Calculated properties

* amorphous InGaZnO4 (cooled at 3 K/ps), O atom (neighbours Ga at 1.82 Å (which has 3 O), In at 2.12 Å (5 O), In at 2.43 Å (6 O); 3.49 Å from the defect) at an O vacancy holding one H (charge 0; as H on metal; the missing O was bonded to 2 In, 1 Ga and 1 Zn; nearest metals Zn at 1.9 Å, Ga at 1.9 Å, In at 2.0 Å, In at 2.4 Å and Zn at 3.2 Å): LAK on r²SCAN geometries (remark: not checked against measurements; a learned potential made the glass; it may ionize in a larger cell; this form is never the stable one in HSE06) ¹⁷O isotropic hyperfine coupling constant -46.7 MHz, principal ¹⁷O hyperfine coupling constant of smallest magnitude -31.1 MHz, intermediate-magnitude principal value of the ¹⁷O hyperfine tensor -31.6 MHz, ¹⁷O hyperfine principal value (largest in magnitude) -77.4 MHz